First-principles data

Compound & Space group & System & Functional & Remark & Defect formation enthalpy ΔH$_f$ [eV] \\
\hline
Sc$_4$Pd$_2$CuGa & R-3m & neutral Cu-on-Ga antisite defect, 32-atom simulation cell, with respect to the elemental phases & DFT-HSE06 & doubtful: it includes the strain energy of another functional's geometry & 0.81 \\
ordered Ta$_{0.5}$Nb$_{0.5}$C & P31m & neutral vacancy on the Nb sublattice (3-fold site), 36-atom simulation cell, with respect to the elemental phases & PET-MAD-S 1.6 (machine-learned potential) & - & 4.24 \\
ZrFe$_4$Al$_8$ & C2/m & neutral vacancy on the Al sublattice (12-fold site), 26-atom simulation cell, with respect to the elemental phases & DFT-HSE06 & doubtful: it includes the strain energy of another functional's geometry & 2.12 \\
TaMoC$_2$ & P-3m1 & neutral vacancy on the Ta sublattice, 36-atom simulation cell, with respect to the elemental phases & DFT-r2SCAN & - & 4.34 \\
Ca$_5$Mg & P-62m & neutral vacancy on the Ca sublattice (next to 10 Ca and 2 Mg), in the magnesium-rich limit, using a cell of 36 atoms & TPSS & doubtful: it includes the strain energy of another functional's geometry & 1.07 \\
Pt$_2$Cu$_3$Zn$_3$ & Pmmm & neutral vacancy on the Cu sublattice (next to 2 Cu, 4 Pt and 6 Zn), 32-atom simulation cell, with respect to the elemental phases & SOGGA11 & doubtful: it includes the strain energy of another functional's geometry & 0.58 \\
Mg$_6$Ag$_2$Ga & P-3m1 & neutral vacancy on the Mg sublattice (next to 4 Ag and 10 Mg), 36-atom simulation cell, with respect to the elemental phases & DFT (LDA) & doubtful: it includes the strain energy of another functional's geometry & 0.20 \\
BaZnAl$_3$ & I4mm & neutral vacancy on the Al sublattice (4-fold site), 45-atom simulation cell, with respect to the elemental phases & DFT-r2SCAN & - & 1.41 \\
Pt$_5$In & C2/m & neutral vacancy on the Pt sublattice (site 3 of 3), in the indium-rich limit, using a cell of 36 atoms & DFT-HSE06 & doubtful: it includes the strain energy of another functional's geometry & 0.22 \\
Ni$_6$In$_2$C & Fm-3m & neutral vacancy on the In sublattice, 36-atom simulation cell, with respect to the elemental phases & DFT-HSE06 & doubtful: it includes the strain energy of another functional's geometry & 2.42 \\
Ga$_3$Al$_3$NAs$_5$ & Pm & neutral Al-on-As antisite defect (site 1 of 5), 24-atom simulation cell, with respect to the elemental phases & PET-OMAD-S (machine-learned potential) & - & 2.92 \\
Ag$_2$Sn & P-62m & neutral vacancy on the Ag sublattice (13-fold site), in the tin-rich limit, using a cell of 27 atoms & DFT-r2SCAN & - & 0.13 \\
TiMo2Pt & P42/mmc & neutral Mo vacancy, 32-atom cell, from the pure elements & PET-MAD-S 1.6 (machine-learned potential) & - & 2.54 \\
In$_4$GaAlAs$_6$ & Pm & neutral native Al interstitial, 24-atom simulation cell, with respect to the elemental phases & PBEsol+D3 & doubtful: it includes the strain energy of another functional's geometry & 1.67 \\
Ta2Ru3Si2 & R3m & neutral Si vacancy (11-fold site), 28-atom cell, from the pure elements & DFT-HSE06 & doubtful: it includes the strain energy of another functional's geometry & 5.88 \\
WPt$_{14}$Pd & P4/mmm & neutral W-on-Pt antisite defect (site 2 of 5), 32-atom simulation cell, with respect to the elemental phases & optB86b-vdW & doubtful: it includes the strain energy of another functional's geometry & -0.24 \\
paraelectric SbSI & - & neutral vacancy on the I sublattice, 24-atom simulation cell, with respect to the elemental phases & r2SCAN+rVV10 & - & 2.38 \\
Sc$_5$Pd$_4$Zn & P4/mmm & neutral Sc-on-Zn antisite defect, 40-atom simulation cell, with respect to the elemental phases & SOGGA & doubtful: it includes the strain energy of another functional's geometry & 1.46 \\
ordered ZnSe$_{0.375}$Te$_{0.625}$ & Cm & neutral vacancy on the Te sublattice (site 5 of 5), 32-atom simulation cell, with respect to the elemental phases & DFT-HSE06 & doubtful: it includes the strain energy of another functional's geometry & 3.14 \\
LaTa$_3$O$_9$ & Pnma & neutral native La interstitial, 52-atom simulation cell, with respect to the elemental phases & MS0 & doubtful: it includes the strain energy of another functional's geometry & 0.28 \\
Y$_2$Ir$_4$RhB$_4$ & Fmmm & neutral vacancy on the Y sublattice, 33-atom simulation cell, with respect to the elemental phases & r2SCAN+SOC & doubtful: it includes the strain energy of another functional's geometry & 3.19 \\
Y$_3$Zn & P4/mmm & neutral vacancy on the Y sublattice (4-fold site), in the yttrium-rich limit, using a cell of 32 atoms & MACE-MPA-0 (machine-learned potential) & - & 1.82 \\
Ag2HgGeS2Se2 & C2 & neutral Se-on-S antisite, 32-atom cell, from the pure elements & DFT-PBEsol & - & 0.17 \\
Ga2Al3P4As & Imm2 & neutral As-on-Al antisite (site 2 of 3), 30-atom cell, from the pure elements & PBEsol+D3(BJ) & doubtful: it includes the strain energy of another functional's geometry & 2.39 \\
GaAl$_6$As$_7$ & I-4m2 & neutral vacancy on the As sublattice (site 1 of 4), 28-atom simulation cell, with respect to the elemental phases & DFT-PBEsol & - & 3.14 \\
Sc2HfZr4Ti & P4/mmm & neutral Ti-on-Sc antisite (next to 4 Ti and 8 Zr), 32-atom cell, from the pure elements & DFT-PBEsol & - & 0.06 \\
Ca$_2$MnNi$_4$As$_3$ & P-4m2 & neutral H interstitial defect, 30-atom simulation cell, with respect to the elemental phases & DFT (LDA) & not the ground state; doubtful: it includes the strain energy of another functional's geometry & -0.67 \\
AgGa$_4$Al$_3$ & P-1 & neutral vacancy on the Ga sublattice (12-fold site), 32-atom simulation cell, with respect to the elemental phases & DFT-r2SCAN & doubtful: the cells may differ in a second way, such as a distortion that only some of them made, so their differences needn't come from the stated change & 0.23 \\
KCdSbCl6 & P312 & neutral K interstitial, 27-atom cell, from the pure elements & SOGGA11 & doubtful: it includes the strain energy of another functional's geometry & 1.13 \\
Mg$_2$Cd$_3$Zn$_3$O$_8$ & Pm & neutral native Mg interstitial, 32-atom simulation cell, with respect to the elemental phases & DFT (LDA) & doubtful: it includes the strain energy of another functional's geometry & -0.79 \\
CeAl2Ge2 & P-3m1 & neutral Al vacancy, 30-atom cell, from the pure elements & BEEF-vdW & doubtful: it includes the strain energy of another functional's geometry & 0.40 \\
HfCoIn$_5$ & P4/mmm & neutral Co-on-In antisite defect (12-fold site), 28-atom simulation cell, with respect to the elemental phases & DFT-PBEsol & - & -0.06 \\